DFT results

r2SCAN meta-GGA run on tetragonal O3SrTi [I4/mcm], F_O-Mg_Ti complex, charge state -1, at the O site coordinated by 2 Ti (1.96 Å) and 4 Sr (2.76 Å) finished: mean QTAIM charge q(O) of 2 atoms 3.5 Å from the centre of the defect = -1.32 e, Bader effective charge of an individual O atom at a distance of 3.6 Å from the defect center = -1.31 e, Bader effective charge of an individual Ti atom at a distance of 3.9 Å from the defect center = 2.28 e, Bader effective charge of an individual Ti atom at a distance of 4.0 Å from the defect center = 2.28 e, Bader effective charge of an individual O atom at a distance of 4.9 Å from the defect center = -1.27 e
r2SCAN meta-GGA run on A-La2O3, Si_La-V_O complex, charge +3, on the O site with 6 La at 2.73 Å and the O site with 4 La at 2.37 to 2.45 Å, atom: O with 1 Si at 1.68 Å and 3 La at 2.45 to 2.51 Å, 1.7 Å from the defect finished: net Bader charge on O in the ground state = -1.54 e, change in O Bader charge relative to the perfect crystal = -0.18 e
r²SCAN on r²SCAN+rVV10 geometries run on a-Al2O3 functionalized with OH at 7.2 groups/nm², surface O atom (bonded to 2 Al; 2.7 Å below the adsorbate-free surface's top heavy atom) beside reacted OH (turned into H2O (with H from the slab, on Al)), surface concentration Γ = 0.90 nm⁻² (remark: one small patch, and a learned potential made the glass; the surface is metastable, as it has a lower form; other products may be lower) finished: net Bader charge of the oxygen atom in the ground state = -1.14 e, ground-state μ_spin(O) = 0.56 μ_B
r2SCAN meta-GGA run on monoclinic HfO2 [P21/c], C on O's site next to Nb on Hf's site, charge -1, on the O site with 4 Hf at 2.14 to 2.25 Å finished: Bader effective charge of an individual O atom at a distance of 4.7 Å from the defect center = -1.30 e, Bader effective charge of an individual O atom at a distance of 5.0 Å from the defect center = -1.30 e
r2SCAN meta-GGA run on cubic Y2O3 [Ia-3], Bi on Y's site, charge -2, on the Y site with 6 O at 2.25 to 2.33 Å, atom: O with 3 Y at 2.15 to 2.26 Å and 1 Bi at 2.46 Å, 2.5 Å from the defect finished: net Bader charge on O in the ground state = -1.42 e, change in O Bader charge relative to the perfect crystal = 0.05 e
r²SCAN on r²SCAN+rVV10 geometries run on bare rutile TiO2(110), surface O atom (bonded to H and 2 Ti; donating an H bond to N; level with the adsorbate-free surface's top heavy atom) beside the adsorbed product of the step N2H4 → NHNH2* + H* (N2H4 dissociates at a bond to H), coverage 0.87 per nm² (remark: the product may have lower forms) finished: net Bader charge of the oxygen atom in the ground state = -1.27 e, O Bader charge (core-hole state, incl. hole charge) = -0.81 e
r²SCAN on r²SCAN+rVV10 geometries run on ZrO2(-111) (monoclinic, hydroxylated, bridging OH at 4.5 nm⁻²), surface O atom (bonded to H and Zr, and to Hf of the adsorbate; 0.9 Å above the adsorbate-free surface's top heavy atom) beside intact adsorbed HfCp2Cl2, surface concentration Γ = 0.75 nm⁻² (remark: partly dissociated, with a bond stretched by over 18%; at best metastable, as a reacted form is lower; a bond of the surface opens) finished: net Bader charge of the oxygen atom in the ground state = -1.33 e, O Bader charge (core-hole state, incl. hole charge) = -0.87 e
r2SCAN meta-GGA run on O4SiZr [I4_1/amd], V_Zr-H_i complex, charge -1, atom: O with 1 H at 0.98 Å, 1 Si at 1.64 Å and 1 Zr at 2.31 Å, 1.0 Å from the defect finished: net Bader charge on O in the ground state = -1.50 e, change in O Bader charge relative to the perfect crystal = -0.02 e
r²SCAN on r²SCAN+rVV10 geometries run on Ru(0001), with a quarter layer of O in hcp hollows (2×2), O atom (bonded to C and Si) of intact adsorbed (3-aminopropyl)triethoxysilane, coverage 0.57 per nm² finished: net Bader charge of the oxygen atom in the ground state = -1.39 e
r²SCAN on r²SCAN+rVV10 geometries run on bare β-Ga2O3(010), O atom (bonded to H and C, and to Ga of the surface; donating an H bond to O) of intact adsorbed EtOH, coverage 0.73 per nm² (remark: the surface is metastable, as it has a lower form) finished: net Bader charge of the oxygen atom in the ground state = -1.23 e, O Bader charge (core-hole state, incl. hole charge) = -0.74 e, adsorbate's uptake of Bader electrons in response to core ionisation (overstates the charge transfer) = 0.25
r²SCAN on r²SCAN+rVV10 geometries run on α-cristobalite SiO2(101) surface with 2.4 OSi(CH3)3 and 2.4 OH groups per nm², O atom (in O2S; bonded to S, and to Si of the surface) of reacted SO2 (turned into CH3O2S (with CH3 from the slab, on Si)), surface concentration Γ = 0.61 nm⁻² (remark: one of several forms of this termination; other products may be lower) finished: net Bader charge of the oxygen atom in the ground state = -1.43 e, O Bader charge (core-hole state, incl. hole charge) = -0.83 e, adsorbate's uptake of Bader electrons in response to core ionisation (overstates the charge transfer) = 0.31
r²SCAN on r²SCAN+rVV10 geometries run on bare amorphous InGaZnO4, surface O atom (bonded to Ga and In, and to In of the adsorbate; 0.1 Å below the adsorbate-free surface's top heavy atom) beside adsorbed InCp (with a ligand detached from its metal), coverage 0.86 per nm² (remark: one small patch, and a learned potential made the glass; partly dissociated, with a bond stretched by over 18%) finished: net Bader charge of the oxygen atom in the ground state = -1.25 e, O Bader charge (core-hole state, incl. hole charge) = -0.78 e